[LDA] Nb2O5 (P21/m) (remark: doubtful): mean electron effective mass = 0.97 electron masses [measured: Nb2O5 (α): electron mass = 4 m_e (oxygen-deficient, n-type, Seebeck effect)]
[r2SCAN] Ga2AlB2As5 (R3m): mean electron effective mass = 0.22 electron masses
[PBEsol] LiTl₂GaF₆ (P3̄m1): mean electron effective mass = 0.57 electron masses
[r2SCAN] scheelite-type CaMoO4 (I41/a): mean electron effective mass = 2.73 electron masses
[SCAN] SrCaSb₂O₂Se₃ (Cm) (remark: doubtful): mean electron effective mass = 0.34 electron masses
[rVV10] GaSF (P3m1), sheet, 1 layer thick: mean electron effective mass = 0.21 electron masses
[r2SCAN] RhAsP (P2₁/c): mean electron effective mass = 1.86 electron masses
[rVV10] SiSe₂ (P4̄m2), sheet, 2-layer slab: mean electron effective mass = 0.20 electron masses
[PBEsol] Zn₄SeTeS₂ (Cm): mean electron effective mass = 0.13 electron masses
[r²SCAN+D3(BJ)] GaAl₂P₃ (Cc) (remark: doubtful): mean electron effective mass = 0.33 electron masses
[PBEsol] CuAlSSe (Ama2) (remark: doubtful: the gap is so narrow that the bands may be inverted): mean electron effective mass = 0.15 electron masses
[rVV10] FeTaNbS₆ (P1) (remark: doubtful): mean electron effective mass = 1.37 electron masses
[r2SCAN] orthorhombic BiVO₄: mean electron effective mass = 2.06 electron masses
[PBEsol] Li₄BaSrO₄ (C2/m) (remark: doubtful): mean electron effective mass = 0.86 electron masses
[PBEsol] MgHg₃S₄ (P4̄3m): mean electron effective mass = 0.05 electron masses
[r2SCAN] Zn₄C₄PN₇ (P1): mean electron effective mass = 1.32 electron masses
[r2SCAN] Ba₂NiB₂O₆ (C2/m): mean electron effective mass = 2.00 electron masses
[LDA] Hg₂Zn₈S₂Te₇Se (C2): mean electron effective mass = 0.06 electron masses
[r2SCAN] Y2CdMgAs2O2 (P-4m2): mean electron effective mass = 1.19 electron masses
[LDA] Te₂Se (P6₃mc): mean electron effective mass = 0.08 electron masses
[r²SCAN+rVV10] SrSn5Te6 (C2/m): mean electron effective mass = 0.14 electron masses
[PBEsol] CoAsP (P2₁/c) (remark: doubtful): mean electron effective mass = 0.48 electron masses
[r²SCAN+D3(BJ)] InGa₃Te₁₀ (Cm): mean electron effective mass = 0.31 electron masses
[r²SCAN+D3(BJ)] InGaSe₂ (Pmma): mean electron effective mass = 0.14 electron masses
[r2SCAN] K₂Sb₂STe₂Se (P1): mean electron effective mass = 0.38 electron masses
[SG4] SnTeS4 (C2/m), sheet, 2 layers: mean electron effective mass = 0.40 electron masses
[HLE16] Ga6Te3SeS2 (Cm): mean electron effective mass = 0.56 electron masses
[r2SCAN] Cs₂Te₃ (Immm): mean electron effective mass = 0.27 electron masses
[r²SCAN+rVV10] W2SeTe3 (Cm): mean electron effective mass = 0.49 electron masses
[r2SCAN] Ag₂ZnBr₄ (P4̄2m): mean electron effective mass = 0.30 electron masses
[r²SCAN+D4] BiSbSe₃ (Pmn2₁), sheet, 1 layer thick: mean electron effective mass = 0.16 electron masses
[GLLB-SC] HfZrSSe₃ (Cm) (remark: doubtful): mean electron effective mass = 0.52 electron masses